First-principles data

At the r2SCAN level, the (101) facet of tricadmium silicate (Cd3SiO5) (P4/nmm, tetragonal) shows an IP of 6.00 eV.